Zr5Rh [P4/mmm, tetragonal] by DFT (r2SCAN) => N_4d(E_F) of Zr in states/(eV·Zr atom) 0.94, N_4d(E_F) of Rh in states/(eV·Rh atom) 0.53
NaVTeO5 [P2_1/c, monoclinic] by DFT (r2SCAN) => occupation n_3d per V atom 3.0, normalized first moment of the occupied V 3d projected density of states about the VBM -3.16 eV, occupation n_5s per Te atom 1.4, normalized first moment of the occupied Te 5s projected density of states about the VBM -8.02 eV, occupation n_5p per Te atom 1.8, normalized first moment of the occupied Te 5p projected density of states about the VBM -4.40 eV
Ba2Pd4ZnGa3 [P-4m2, tetragonal] by DFT (r2SCAN) => C11 110 GPa, C12 48.9 GPa, C13 65.9 GPa, C33 95.6 GPa, C44 26.5 GPa, C66 9.0 GPa
NiRuCuSi [F-43m, cubic] by DFT (r2SCAN) => ω_p 5.11 eV, root mean square (RMS) electron velocity on the Fermi surface 5.16 ×10⁵ m/s, ρ·λ 10.9 ×10⁻¹⁶ Ω m²
NiPd4 [R-3m, rhombohedral] by DFT (r2SCAN) => occupation n_3d per Ni atom 8.6, centre of gravity of the occupied Ni 3d states with respect to the Fermi energy -2.30 eV, occupation n_4d per Pd atom 9.3, centre of gravity of the occupied Pd 4d states with respect to the Fermi energy -2.69 eV
Ba2In15Sn2 [R-3m, rhombohedral] by DFT (r2SCAN) => colour parameter L* 91, color coordinate a* 1, CIELAB b* (+ yellow, − blue) -2, C* (CIELAB color) 2
Y2TaPt9 [P4/mmm, tetragonal] by DFT (r2SCAN) => ω_p 3.14 eV, root mean square (RMS) electron velocity on the Fermi surface 4.56 ×10⁵ m/s, ρ·λ 26.3 ×10⁻¹⁶ Ω m², lowest plasma frequency ω_p 3.13 eV, ħω_p (max) 3.15 eV, figure of merit ρλ along the optimal transport axis 26.1 ×10⁻¹⁶ Ω m²
La4Co3MnO12 [P-1] by r2SCAN+U shifted to the HSE06 gap => long-wavelength refractive index 2.98, electronic contribution to the dielectric constant 8.91, 589 nm refractive index 2.20, long-wavelength birefringence 0.036, refractive-index anisotropy at 589 nm 0.183, direct absorption onset at α = 1 μm⁻¹ 1.35 eV
MnGaTaO6 [P4_2nm, tetragonal] by r2SCAN+U => magnitude of the Mn spin magnetic moment with spin-orbit coupling 2.61 μB
PmY2In3Te6 [C2/m, monoclinic] by hybrid DFT (HSE06) (remark: 4f levels left out) => computed bandgap energy 0.2 eV
CsEuPSe4 [P2_1/m, monoclinic] by r2SCAN+rVV10 => hydrostatic pressure coefficient of the energy gap -60.7 meV/GPa, computed band gap volume deformation potential 1.00 eV, computed logarithmic volume derivative of the minimum direct bandgap 1.00 eV, d ln M/d ln V 0.00, bulk modulus of elasticity 16.5 GPa
CsSrP [P4/nmm] by hybrid DFT (HSE06) => computed bandgap energy 2.0 eV